First-principles data

Task: estimate the PBEsol result for MgTa2C (space group R3m).
Answer: resistivity times mean free path, ρλ (mean over directions) 38.87 10⁻¹⁶ Ω m², resistivity times mean free path, ρλ (in the basal plane) 44.76 10⁻¹⁶ Ω m², resistivity times mean free path, ρλ (along c) 30.78 10⁻¹⁶ Ω m², Poisson's ratio (Hill average) 0.260, longitudinal speed of sound in a polycrystal 4.965 km/s and transverse speed of sound in a polycrystal 2.828 km/s

Task: estimate the PBEsol result for AuIn2Ga (space group R3m, no. 160).
Answer: resistivity times mean free path, ρλ (mean over directions) 10.90 10⁻¹⁶ Ω m², resistivity times mean free path, ρλ (in the basal plane) 11.49 10⁻¹⁶ Ω m², resistivity times mean free path, ρλ (along c) 9.890 10⁻¹⁶ Ω m², Poisson's ratio (Hill average) 0.419, longitudinal speed of sound in a polycrystal 2.833 km/s and transverse speed of sound in a polycrystal 1.058 km/s

Q: What does PBEsol give for Nb2IrPd (space group P4/mmm, no. 123)?
A: The resistivity times mean free path, ρλ (mean over directions) is 6.696 10⁻¹⁶ Ω m², the resistivity times mean free path, ρλ (in the basal plane) is 5.959 10⁻¹⁶ Ω m², the resistivity times mean free path, ρλ (along c) is 8.894 10⁻¹⁶ Ω m², the Poisson's ratio (Hill average) is 0.310, the longitudinal speed of sound in a polycrystal is 5.438 km/s and the transverse speed of sound in a polycrystal is 2.852 km/s.

Q: What does PBEsol give for TiCu2Ag (space group P4mm)?
A: The resistivity times mean free path, ρλ (mean over directions) is 8.305 10⁻¹⁶ Ω m², the resistivity times mean free path, ρλ (in the basal plane) is 7.097 10⁻¹⁶ Ω m², the resistivity times mean free path, ρλ (along c) is 12.59 10⁻¹⁶ Ω m², the Poisson's ratio (Hill average) is 0.373, the longitudinal speed of sound in a polycrystal is 4.762 km/s and the transverse speed of sound in a polycrystal is 2.141 km/s.

Q: What does PBEsol give for TiVN (space group P3m1, no. 156)?
A: The resistivity times mean free path, ρλ (mean over directions) is 27.00 10⁻¹⁶ Ω m², the resistivity times mean free path, ρλ (in the basal plane) is 29.70 10⁻¹⁶ Ω m², the resistivity times mean free path, ρλ (along c) is 22.85 10⁻¹⁶ Ω m², the Poisson's ratio (Hill average) is 0.266, the longitudinal speed of sound in a polycrystal is 8.361 km/s and the transverse speed of sound in a polycrystal is 4.721 km/s.

Q: What does PBEsol give for MgZr2C (space group R3m, no. 160)?
A: The resistivity times mean free path, ρλ (mean over directions) is 17.62 10⁻¹⁶ Ω m², the resistivity times mean free path, ρλ (in the basal plane) is 15.02 10⁻¹⁶ Ω m², the resistivity times mean free path, ρλ (along c) is 26.97 10⁻¹⁶ Ω m² and the Poisson's ratio (Hill average) is 0.376.

Q: What does PBEsol give for Ti2BTe (space group R-3m, no. 166)?
A: The resistivity times mean free path, ρλ (mean over directions) is 12.65 10⁻¹⁶ Ω m², the resistivity times mean free path, ρλ (in the basal plane) is 9.372 10⁻¹⁶ Ω m², the resistivity times mean free path, ρλ (along c) is 42.06 10⁻¹⁶ Ω m², the Poisson's ratio (Hill average) is 0.246, the longitudinal speed of sound in a polycrystal is 6.171 km/s and the transverse speed of sound in a polycrystal is 3.582 km/s.

Task: estimate the PBEsol result for NbPdGa (space group I4mm, no. 107).
Answer: resistivity times mean free path, ρλ (mean over directions) 13.89 10⁻¹⁶ Ω m², resistivity times mean free path, ρλ (in the basal plane) 11.63 10⁻¹⁶ Ω m², resistivity times mean free path, ρλ (along c) 22.69 10⁻¹⁶ Ω m², Poisson's ratio (Hill average) 0.319, longitudinal speed of sound in a polycrystal 5.441 km/s and transverse speed of sound in a polycrystal 2.804 km/s

Q: What does PBEsol give for WRu2Ga (space group P4/mmm, no. 123)?
A: The resistivity times mean free path, ρλ (mean over directions) is 8.914 10⁻¹⁶ Ω m², the resistivity times mean free path, ρλ (in the basal plane) is 6.401 10⁻¹⁶ Ω m², the resistivity times mean free path, ρλ (along c) is 41.48 10⁻¹⁶ Ω m², the Poisson's ratio (Hill average) is 0.318, the longitudinal speed of sound in a polycrystal is 5.630 km/s and the transverse speed of sound in a polycrystal is 2.908 km/s.

Q: What does PBEsol give for ZnZrNi2 (space group P4/mmm, no. 123)?
A: The resistivity times mean free path, ρλ (mean over directions) is 8.999 10⁻¹⁶ Ω m², the resistivity times mean free path, ρλ (in the basal plane) is 8.674 10⁻¹⁶ Ω m², the resistivity times mean free path, ρλ (along c) is 9.729 10⁻¹⁶ Ω m² and the Poisson's ratio (Hill average) is 0.408.

Task: estimate the PBEsol result for Ti2HfZn (space group I4/mmm, no. 139).
Answer: resistivity times mean free path, ρλ (mean over directions) 23.99 10⁻¹⁶ Ω m², resistivity times mean free path, ρλ (in the basal plane) 22.18 10⁻¹⁶ Ω m², resistivity times mean free path, ρλ (along c) 28.66 10⁻¹⁶ Ω m², Poisson's ratio (Hill average) 0.307, longitudinal speed of sound in a polycrystal 4.679 km/s and transverse speed of sound in a polycrystal 2.471 km/s

Q: What does PBEsol give for BaSrAgGe (space group R3m)?
A: The resistivity times mean free path, ρλ (mean over directions) is 30.89 10⁻¹⁶ Ω m², the resistivity times mean free path, ρλ (in the basal plane) is 23.48 10⁻¹⁶ Ω m², the resistivity times mean free path, ρλ (along c) is 83.62 10⁻¹⁶ Ω m² and the Poisson's ratio (Hill average) is 0.307.

Q: What does PBEsol give for YVN2 (space group R-3m, no. 166)?
A: The resistivity times mean free path, ρλ (mean over directions) is 13.35 10⁻¹⁶ Ω m², the resistivity times mean free path, ρλ (in the basal plane) is 12.46 10⁻¹⁶ Ω m², the resistivity times mean free path, ρλ (along c) is 15.58 10⁻¹⁶ Ω m², the Poisson's ratio (Hill average) is 0.235, the longitudinal speed of sound in a polycrystal is 8.305 km/s and the transverse speed of sound in a polycrystal is 4.885 km/s.

Task: estimate the PBEsol result for Y2LaNi (space group P4mm).
Answer: resistivity times mean free path, ρλ (mean over directions) 13.30 10⁻¹⁶ Ω m², resistivity times mean free path, ρλ (in the basal plane) 11.88 10⁻¹⁶ Ω m², Poisson's ratio (Hill average) 0.358, longitudinal speed of sound in a polycrystal 3.403 km/s, transverse speed of sound in a polycrystal 1.599 km/s and elastic Debye temperature 180.5 K

Q: What does PBEsol give for RhCu2Al (space group I4/mmm)?
A: The resistivity times mean free path, ρλ (mean over directions) is 8.252 10⁻¹⁶ Ω m², the resistivity times mean free path, ρλ (in the basal plane) is 9.057 10⁻¹⁶ Ω m², the resistivity times mean free path, ρλ (along c) is 7.007 10⁻¹⁶ Ω m² and the Poisson's ratio (Hill average) is 0.381.

Task: estimate the PBEsol result for MgScCuSn (space group F-43m).
Answer: resistivity times mean free path, ρλ (mean over directions) 21.66 10⁻¹⁶ Ω m², Poisson's ratio (Hill average) 0.318, longitudinal speed of sound in a polycrystal 4.579 km/s, transverse speed of sound in a polycrystal 2.368 km/s and elastic Debye temperature 297.1 K

Q: What does PBEsol give for CaLaSe2 (space group R-3m, no. 166)?
A: The resistivity times mean free path, ρλ (mean over directions) is 19.66 10⁻¹⁶ Ω m², the resistivity times mean free path, ρλ (in the basal plane) is 18.49 10⁻¹⁶ Ω m², the resistivity times mean free path, ρλ (along c) is 22.52 10⁻¹⁶ Ω m², the Poisson's ratio (Hill average) is 0.266, the longitudinal speed of sound in a polycrystal is 4.519 km/s and the transverse speed of sound in a polycrystal is 2.552 km/s.

Q: What does PBEsol give for MgZr2Sn (space group P4/mmm, no. 123)?
A: The resistivity times mean free path, ρλ (mean over directions) is 10.72 10⁻¹⁶ Ω m², the resistivity times mean free path, ρλ (in the basal plane) is 10.34 10⁻¹⁶ Ω m², the resistivity times mean free path, ρλ (along c) is 11.56 10⁻¹⁶ Ω m², the Poisson's ratio (Hill average) is 0.283, the longitudinal speed of sound in a polycrystal is 4.948 km/s and the transverse speed of sound in a polycrystal is 2.721 km/s.

Q: What does PBEsol give for ScLi2Sb (space group P4/mmm, no. 123)?
A: The resistivity times mean free path, ρλ (mean over directions) is 26.23 10⁻¹⁶ Ω m², the resistivity times mean free path, ρλ (in the basal plane) is 20.84 10⁻¹⁶ Ω m², the resistivity times mean free path, ρλ (along c) is 54.36 10⁻¹⁶ Ω m², the Poisson's ratio (Hill average) is 0.175, the longitudinal speed of sound in a polycrystal is 5.033 km/s and the transverse speed of sound in a polycrystal is 3.159 km/s.

Task: estimate the PBEsol result for LaPdCuGa (space group R3m, no. 160).
Answer: resistivity times mean free path, ρλ (mean over directions) 12.34 10⁻¹⁶ Ω m², resistivity times mean free path, ρλ (in the basal plane) 9.474 10⁻¹⁶ Ω m², resistivity times mean free path, ρλ (along c) 31.21 10⁻¹⁶ Ω m², Poisson's ratio (Hill average) 0.349, longitudinal speed of sound in a polycrystal 3.872 km/s and transverse speed of sound in a polycrystal 1.865 km/s

Task: estimate the PBEsol result for MgPtIn (space group I4mm, no. 107).
Answer: resistivity times mean free path, ρλ (mean over directions) 12.75 10⁻¹⁶ Ω m², resistivity times mean free path, ρλ (in the basal plane) 12.04 10⁻¹⁶ Ω m², resistivity times mean free path, ρλ (along c) 14.45 10⁻¹⁶ Ω m² and Poisson's ratio (Hill average) 0.355

Task: estimate the PBEsol result for Ti2NbMg (space group P4/mmm, no. 123).
Answer: resistivity times mean free path, ρλ (mean over directions) 9.298 10⁻¹⁶ Ω m², resistivity times mean free path, ρλ (in the basal plane) 8.745 10⁻¹⁶ Ω m², resistivity times mean free path, ρλ (along c) 10.64 10⁻¹⁶ Ω m², Poisson's ratio (Hill average) 0.330, longitudinal speed of sound in a polycrystal 5.095 km/s and transverse speed of sound in a polycrystal 2.567 km/s

Q: What does PBEsol give for ScY2P (space group R-3m)?
A: The resistivity times mean free path, ρλ (mean over directions) is 15.78 10⁻¹⁶ Ω m², the resistivity times mean free path, ρλ (in the basal plane) is 14.75 10⁻¹⁶ Ω m², the resistivity times mean free path, ρλ (along c) is 18.33 10⁻¹⁶ Ω m², the Poisson's ratio (Hill average) is 0.285, the longitudinal speed of sound in a polycrystal is 4.539 km/s and the transverse speed of sound in a polycrystal is 2.490 km/s.

Q: What does PBEsol give for MgSc2N (space group R-3m, no. 166)?
A: The resistivity times mean free path, ρλ (mean over directions) is 17.17 10⁻¹⁶ Ω m², the resistivity times mean free path, ρλ (in the basal plane) is 13.89 10⁻¹⁶ Ω m², the resistivity times mean free path, ρλ (along c) is 32.50 10⁻¹⁶ Ω m², the Poisson's ratio (Hill average) is 0.222, the longitudinal speed of sound in a polycrystal is 7.012 km/s and the transverse speed of sound in a polycrystal is 4.191 km/s.